Simulation summary

formula & space group & case & method & remark & result \\
\hline
perovskite-phase LaScO$_3$ & - & P21/m phase, (001) film, biaxial strain of -3%, a ≤ b in pseudocubic notation & DFT (PBEsol) & not checked against measurements & length of lattice vector a 3.906 angstrom; b-axis lattice constant 3.906 angstrom; unit cell parameter c 4.139 angstrom; V per formula unit 63.15 Å3; mean interoctahedral B–X–B bond angle 148.0 degrees; greatest deviation of any interaxial angle from 90° 1.0 degrees \\
gaseous CF2BrI⁺ & - & doublet, cation of: bromodifluoroiodomethane & ωB97X-D3(BJ) & - & Hirshfeld atomic spin population of bromine 0.32; Hirshfeld atomic spin population of iodine 0.67 \\
bare TiN(100) & - & reaction [C4H9S]* + Mo(NtBu)2(NMe2)2 → NMe2* + [C4H9S]Mo(NtBu)2(NMe2) (Mo(NtBu)2(NMe2)2 = bis(tert-butylimido)bis(dimethylamido)molybdenum) at a full inhibitor layer of butanethiol (bound by BuSH → C4H9S* + ½ H2; 5.6 per nm²), 1.78 nm² cell, gas at 10 Pa & transition-state theory on r2SCAN+rVV10 & not checked against measurements; from a constrained structure, not a true saddle; the final products' energy is unknown; the reference layer relaxed to a lower form; with estimated vibrations & log10 of the site-normalised net rate (s⁻¹) at 150 °C, parallel reactions not considered -98.3; log10 of the site-normalised net rate (s⁻¹) at 250 °C, parallel reactions not considered -80.9; log10 of the site-normalised net rate (s⁻¹) at 350 °C, parallel reactions not considered -69.1 \\
transition state of the gas-phase reaction Hf(CH3O)(MeCp)2(CH3) + cyclo[NHSiH2NHSiH2] → Hf(cyclo[NSiH2NHSiH2])(CH3O)(MeCp)2 + CH4 & - & singlet path; second reactant: a molecular model of a silazane ring of two Si; surface modeled: silicon nitride & ωB97X-D3(BJ) & - & imaginary frequency magnitude 1095 cm-1; internuclear distance R(Hf–H) of the additional bond between the two reactant fragments 2.14 angstrom; MBO of the extra Hf–H bond between the two reactants 0.22; Hirshfeld charge of the first reactant fragment 0.08 e \\
amorphous ternary oxide containing gallium and zinc in a mole ratio of 5 to 1 & - & O atom (bonded to 3 Ga; 2.50 Å from the defect) at an O vacancy holding one H (charge -1; as H on metal; the missing O was bonded to 2 Ga and 1 Zn; nearest metals Ga at 1.2 Å, Ga at 1.8 Å, Zn at 2.5 Å, Ga at 3.3 Å and Ga at 3.3 Å) & HSE06 on r2SCAN geometries & such values missed their lab check; a learned potential made the glass; metals trap two of the electrons, and in HSE06 such forms are almost never as stable as charge +1 & ¹⁷O NMR quadrupolar coupling parameter C_Q 5.38 MHz \\
Sn$_3$Zr$_5$Si & P6$_3$/mcm, No. 193 & structure optimized with r2SCAN & r2SCAN with spin–orbit coupling & - & ballistic-limit conductance per cross-sectional area, current crossing the (0001) plane 0.415 ×10¹⁵ S/m²; ballistic-limit conductance per cross-sectional area, current crossing the (10$\bar{1}$0) plane 0.232 ×10¹⁵ S/m²; ballistic-limit conductance per cross-sectional area, current crossing the (11$\bar{2}$0) plane 0.238 ×10¹⁵ S/m²; ballistic-limit conductance per cross-sectional area, current crossing the (10$\bar{1}$1) plane 0.374 ×10¹⁵ S/m² \\
fluorine incorporated in place of oxygen in an amorphous oxide of In, Ga and Zn in the atomic ratio 4:1:1 & - & O site, original bond lengths 2.07 Å (Ga) and 2.18, 2.19, 2.20 Å (In) & hybrid DFT (HSE06) & a learned potential made the glass; not checked against measurements; one site in one model & transition level ε(+/-) measured down from the CBM -1.77 eV \\
the gas-phase dissociative ionization e⁻ + Mo(C6H6)(CO) → Mo(CO)⁺ + C6H6 + 2 e⁻ & - & - & ωB97M-V//ωB97X-D3(BJ) & not checked against measurements & 0 K thermochemical threshold energy 8.82 eV \\
isolated neutral B–Ca atom pair & - & lowest electronic state found, unrestricted calculation & scalar-relativistic r2SCAN & - & N$_α$ − N$_β$ at R = 0.35 Å 1; N$_α$ − N$_β$ at R = 0.4 Å 1; N$_α$ − N$_β$ at R = 0.45 Å 1; N$_α$ − N$_β$ at R = 0.5 Å 1; N$_α$ − N$_β$ at R = 0.6 Å 1; N$_α$ − N$_β$ at R = 0.7 Å 1 \\
a-InGaZnO (In:Ga:Zn = 2:1:3) & - & O atom (bonded to 2 In and 2 Zn; 3.07 Å from the defect) at interstitial H (charge +1; as a hydroxyl; nearest metals Zn at 2.3 Å, Zn at 2.3 Å, Zn at 2.7 Å, Zn at 2.7 Å and Ga at 2.8 Å) & HSE06 on r2SCAN geometries & such values missed their lab check; a learned potential made the glass & ¹⁷O NMR quadrupolar coupling parameter C_Q 3.27 MHz \\
NH$_3$-mediated Si–O bond hydrolysis in Si(OH)F$_2$–OSiH$_3$ (SiO$_2$ cluster model) in water & - & 3 additional explicit H₂O, etchant at 1 mol L⁻¹, alternative pathway (associative) rather than the lowest found & LC-ωPBE-D3(BJ)/SMD//B3LYP-D4 & this method missed its lab check & ΔG‡(25 °C, largest rise from reactants or any earlier minimum) 64.8 kJ/mol \\
Mo (molybdenum) & Im$\bar{3}$m, No. 229 & freestanding 0.73-nm-thick (111)-oriented thin film, 8 atomic layers thick, top surface covered by an ordered chlorine overlayer at 5.8 atoms nm⁻², T = 300 K, current ∥ [1$\bar{2}$1] & RPBE on rescaled r2SCAN geometries & not checked against measurements & ballistic electrical conductance per unit transverse length 5.84 G₀/nm; specific ballistic conductance G$_b$/A 0.617 ×10¹⁵ S/m²; per-area ballistic conductance ratio (G/A)/(G/A)_bulk 0.510; relative conductivity σ/σ$_{bulk}$ (constant-τ approximation, same τ for both) 0.160; ballistic conductance relative to the clean film along the same crystal direction 0.811 \\
decomposition of surface-bound Al(CH$_3$)ClF to surface-bound AlClF and CH$_3$ on aluminum-terminated Al$_3$Ta(110) & - & - & harmonic transition-state theory on r2SCAN+rVV10//rev-vdW-DF2 & the same calculation in rev-vdW-DF2 missed its lab check on barriers & log10 k$_{fwd}$ (s⁻¹) at 200 °C 2.3; log10 k$_{fwd}$ (s⁻¹) at 300 °C 4.0; log10 k$_{fwd}$ (s⁻¹) at 400 °C 5.2; base-10 logarithm of the per-site reverse rate constant in s⁻¹ at 300 °C and unit coverages 10.6; log10 of the reactive uptake coefficient per gas-surface collision at T = 300 °C 0.0 \\
rutile germanium dioxide & - & silicon at an interstitial site & DD-RSH-CAM & a further charge may be stable; a lower state may be missing; this method missed its lab check & highest stable charge state 4 e; q$_{min}$ (lowest stable charge state) 0.00 e \\
the first intermediate in the aqueous cleavage of the Si-N bond of Si(NH2)3-NH2 (a cluster model of silicon nitride) by two HF & - & 3 further explicit waters, etchant at 1 mol/L, its parts already together, associative path; at this point: adduct & ωB97M-V/SMD//B3LYP-D4 & - & Wiberg bond index (WBI) for the Si-N bond to the departing group 0.41; IAO charge on the central Si atom 1.76 e; IAO-derived partial atomic charge on the N being displaced -0.77 e; Wiberg bond index of the newly formed Si–F bond 0.45 \\
CH$_2$NH$_2$ surface species on a TaSi$_2$(10$\bar{1}$2) slab with silicon termination & - & - & r2SCAN+rVV10//rev-vdW-DF2 & the same calculation in rev-vdW-DF2 missed its lab check & formation energy w.r.t. CH$_4$(g) + NH$_3$(g) + H$_2$(g) 0.06 eV \\